{"compound": "Zn2GeSiN4", "space_group": "Pmn21", "method": "HSE06", "calculated smallest direct gap [eV]": 3.51, "calculated electronic band gap Eg with SOC included [eV]": 3.48}
{"compound": "Fe3P4O14", "space_group": "P21/c", "method": "r²SCAN+U", "calculated smallest direct gap [eV]": 1.01}
{"compound": "potassium tetraselenoantimonate", "space_group": "R3c", "method": "HSEsol", "calculated smallest direct gap [eV]": 2.47, "calculated electronic band gap Eg with SOC included [eV]": 2.41, "mass per unit volume [g/cm3]": 3.64, "decomposition energy ΔEd (compound minus competing phases) [meV atom⁻¹]": -30}
{"compound": "AlSc3O6", "space_group": "R-3", "method": "HSE06", "calculated smallest direct gap [eV]": 6.35, "mass per unit volume [g/cm3]": 3.91, "decomposition energy ΔEd (compound minus competing phases) [meV atom⁻¹]": -1}
{"compound": "Gd6WO12", "space_group": "R-3", "method": "HSE06", "calculated smallest direct gap [eV]": 4.62, "mass per unit volume [g/cm3]": 8.18, "decomposition energy ΔEd (compound minus competing phases) [meV atom⁻¹]": -15}
{"compound": "ordered MgTe0.75Se0.25", "space_group": "Pmm2", "method": "HSE06", "calculated smallest direct gap [eV]": 2.95}
{"compound": "Ag2Sr3O5", "space_group": "Immm", "method": "HSE06", "calculated smallest direct gap [eV]": 1.38, "mass per unit volume [g/cm3]": 6.04, "decomposition energy ΔEd (compound minus competing phases) [meV atom⁻¹]": 35}
{"compound": "ZnMgSeS", "space_group": "P3m1", "method": "HSE06", "calculated smallest direct gap [eV]": 3.09, "calculated electronic band gap Eg with SOC included [eV]": 2.96}
{"compound": "ordered Mg0.75Zn0.25Te", "space_group": "P-43m", "method": "HSE06", "calculated smallest direct gap [eV]": 2.82}
{"compound": "LiHfON", "space_group": "I41md", "method": "r2SCAN", "calculated smallest direct gap [eV]": 3.40}
{"compound": "Na2ZnGeO4", "space_group": "Pmn21", "method": "r2SCAN", "calculated smallest direct gap [eV]": 2.97}
{"compound": "ZnLi2SiTe4", "space_group": "I-4", "method": "HSE06", "calculated smallest direct gap [eV]": 2.64}
{"compound": "GdCsSe4", "space_group": "P4/nbm", "method": "HSE06", "calculated smallest direct gap [eV]": 2.01}
{"compound": "aluminium nitride", "method": "HSE06", "calculated smallest direct gap [eV]": 5.62, "mass per unit volume [g/cm3]": 3.28, "decomposition energy ΔEd (compound minus competing phases) [meV atom⁻¹]": -1506, "observed": "band gap = 6.1 eV, density = 3.26 g/cm³ (2H)"}
{"compound": "Bi2Sr5O2", "space_group": "C2/m", "method": "HSE06", "calculated smallest direct gap [eV]": 1.42, "calculated electronic band gap Eg with SOC included [eV]": 0.98, "mass per unit volume [g/cm3]": 5.46, "decomposition energy ΔEd (compound minus competing phases) [meV atom⁻¹]": 128}
{"compound": "SnCdSbP", "space_group": "I212121", "method": "HSE06", "calculated smallest direct gap [eV]": 0.38}